Zr4RhSi [I422], spin-orbit: if heavy / DFT-r2SCAN / phonon contribution to the resistivity at T = 300 K along the best-conducting axis: 42.72 μΩ cm / ρ_max/ρ_min over crystal directions: 5.22 / r2SCAN Ziman electron-phonon resistivity at 77 K, SOC-corrected where applicable: 16.24 μΩ cm / relative increase in electron-phonon resistivity with temperature at 300 K in r²SCAN (spin-orbit correction included, if any): 0.355 % per K / Drude relaxation time at 300 K (r2SCAN, with any spin-orbit correction): 7.5 fs / plasma frequency (r2SCAN, with any SOC correction): 2.65 eV
TiVP [Pnma] / DFT-PBEsol / phonon contribution to the resistivity at T = 300 K along the best-conducting axis: 29.32 μΩ cm / ρ_max/ρ_min over crystal directions: 1.38 / phonon contribution to the electrical resistivity at 77 K (Ziman formula): 2.22 μΩ cm / phonon-limited (1/ρ)(dρ/dT) at T = 300 K: 0.422 % per K / electron mean free time in the Drude model at 300 K: 17.5 fs / ħω_p (PBEsol): 2.90 eV
Ti2InC [P63/mmc] / DFT-PBEsol / phonon contribution to the resistivity at T = 300 K along the best-conducting axis: 8.35 μΩ cm / ρ_max/ρ_min over crystal directions: 4.71 / phonon contribution to the electrical resistivity at 77 K (Ziman formula): 1.01 μΩ cm / phonon-limited (1/ρ)(dρ/dT) at T = 300 K: 0.430 % per K / electron mean free time in the Drude model at 300 K: 34.4 fs / ħω_p (PBEsol): 3.55 eV
Th7Ir3 [P63mc] / DFT-r2SCAN / phonon contribution to the resistivity at T = 300 K along the best-conducting axis: 252.46 μΩ cm
ScNi2Ge [P63/mmc] / DFT-PBEsol / phonon contribution to the resistivity at T = 300 K along the best-conducting axis: 11.44 μΩ cm / ρ_max/ρ_min over crystal directions: 3.23 / phonon contribution to the electrical resistivity at 77 K (Ziman formula): 2.06 μΩ cm / phonon-limited (1/ρ)(dρ/dT) at T = 300 K: 0.369 % per K / electron mean free time in the Drude model at 300 K: 14.9 fs / ħω_p (PBEsol): 4.69 eV
Sc4GeS3 [I4/mmm] / DFT-r2SCAN / phonon contribution to the resistivity at T = 300 K along the best-conducting axis: 21.36 μΩ cm
VWMnB4 [Imm2] / DFT-PBEsol / phonon contribution to the resistivity at T = 300 K along the best-conducting axis: 17.19 μΩ cm / magnitude of the average transport spin polarization (electron–phonon scattering only): 0.00 % / max. current spin polarization P_max over all directions (e–ph scattering only): 0.00 %
Ti3GaC [Cmcm] / DFT-r2SCAN / phonon contribution to the resistivity at T = 300 K along the best-conducting axis: 16.48 μΩ cm
Ca2Er3Te6 [C2/m] / DFT-PBEsol / phonon contribution to the resistivity at T = 300 K along the best-conducting axis: 31.05 μΩ cm / ρ_max/ρ_min over crystal directions: 1.24 / phonon contribution to the electrical resistivity at 77 K (Ziman formula): 6.70 μΩ cm / phonon-limited (1/ρ)(dρ/dT) at T = 300 K: 0.347 % per K / electron mean free time in the Drude model at 300 K: 18.8 fs / ħω_p (PBEsol): 2.78 eV
TcFe5 [P-3m1] / DFT-PBEsol / phonon contribution to the resistivity at T = 300 K along the best-conducting axis: 50.81 μΩ cm / magnitude of the average transport spin polarization (electron–phonon scattering only): 0.00 % / max. current spin polarization P_max over all directions (e–ph scattering only): 0.00 %
Ba2Nb5O9 [P4/mmm], spin-orbit: if heavy / DFT-r2SCAN / phonon contribution to the resistivity at T = 300 K along the best-conducting axis: 17.16 μΩ cm / ρ_max/ρ_min over crystal directions: 6.37 / r2SCAN Ziman electron-phonon resistivity at 77 K, SOC-corrected where applicable: 1.65 μΩ cm / relative increase in electron-phonon resistivity with temperature at 300 K in r²SCAN (spin-orbit correction included, if any): 0.451 % per K / Drude relaxation time at 300 K (r2SCAN, with any spin-orbit correction): 21.7 fs / plasma frequency (r2SCAN, with any SOC correction): 3.08 eV
NdSb [Fm-3m] / DFT-PBEsol / phonon contribution to the resistivity at T = 300 K along the best-conducting axis: 21.78 μΩ cm / ρ_max/ρ_min over crystal directions: 1.00 / phonon contribution to the electrical resistivity at 77 K (Ziman formula): 3.81 μΩ cm / phonon-limited (1/ρ)(dρ/dT) at T = 300 K: 0.353 % per K / electron mean free time in the Drude model at 300 K: 33.3 fs / ħω_p (PBEsol): 2.60 eV
Sc2BC2 [I4/mmm] / DFT-r2SCAN / phonon contribution to the resistivity at T = 300 K along the best-conducting axis: 12.17 μΩ cm
ZrNbTc [P4/nmm] / DFT-PBEsol / phonon contribution to the resistivity at T = 300 K along the best-conducting axis: 16.01 μΩ cm / ρ_max/ρ_min over crystal directions: 1.79 / phonon contribution to the electrical resistivity at 77 K (Ziman formula): 2.78 μΩ cm / phonon-limited (1/ρ)(dρ/dT) at T = 300 K: 0.364 % per K / electron mean free time in the Drude model at 300 K: 9.9 fs / ħω_p (PBEsol): 5.13 eV
Sc5O7 [C2/m] / DFT-r2SCAN / phonon contribution to the resistivity at T = 300 K along the best-conducting axis: 27.27 μΩ cm
Nb2Se2S [P21/m] / DFT-PBEsol / phonon contribution to the resistivity at T = 300 K along the best-conducting axis: 148.15 μΩ cm / ρ_max/ρ_min over crystal directions: 6.52 / phonon contribution to the electrical resistivity at 77 K (Ziman formula): 47.91 μΩ cm / phonon-limited (1/ρ)(dρ/dT) at T = 300 K: 0.350 % per K / electron mean free time in the Drude model at 300 K: 4.7 fs / ħω_p (PBEsol): 2.08 eV
Ti3Nb2Mo [P21/m] / DFT-PBEsol / phonon contribution to the resistivity at T = 300 K along the best-conducting axis: 48.07 μΩ cm / ρ_max/ρ_min over crystal directions: 1.73 / phonon contribution to the electrical resistivity at 77 K (Ziman formula): 10.17 μΩ cm / phonon-limited (1/ρ)(dρ/dT) at T = 300 K: 0.362 % per K / electron mean free time in the Drude model at 300 K: 5.2 fs / ħω_p (PBEsol): 3.77 eV
Zr4BN [Imma] / DFT-r2SCAN / phonon contribution to the resistivity at T = 300 K along the best-conducting axis: 27.34 μΩ cm
HfTi5C5 [C2/m] / DFT-r2SCAN / phonon contribution to the resistivity at T = 300 K along the best-conducting axis: 23.90 μΩ cm
NdCd6 [P4/mmm] / DFT-r2SCAN / phonon contribution to the resistivity at T = 300 K along the best-conducting axis: 49.89 μΩ cm
TiO [P-62m] / DFT-PBEsol / phonon contribution to the resistivity at T = 300 K along the best-conducting axis: 23.66 μΩ cm / ρ_max/ρ_min over crystal directions: 1.00 / phonon contribution to the electrical resistivity at 77 K (Ziman formula): 1.47 μΩ cm / phonon-limited (1/ρ)(dρ/dT) at T = 300 K: 0.459 % per K / electron mean free time in the Drude model at 300 K: 48.8 fs / ħω_p (PBEsol): 2.06 eV
HoMgIn [P-62m] / DFT-r2SCAN / phonon contribution to the resistivity at T = 300 K along the best-conducting axis: 19.44 μΩ cm
TiNb5C4 [C2/m] / DFT-r2SCAN / phonon contribution to the resistivity at T = 300 K along the best-conducting axis: 27.16 μΩ cm
Ti4NbC4 [C2/m] / DFT-PBEsol / phonon contribution to the resistivity at T = 300 K along the best-conducting axis: 15.87 μΩ cm / ρ_max/ρ_min over crystal directions: 1.66 / phonon contribution to the electrical resistivity at 77 K (Ziman formula): 0.95 μΩ cm / phonon-limited (1/ρ)(dρ/dT) at T = 300 K: 0.504 % per K / electron mean free time in the Drude model at 300 K: 25.0 fs / ħω_p (PBEsol): 3.23 eV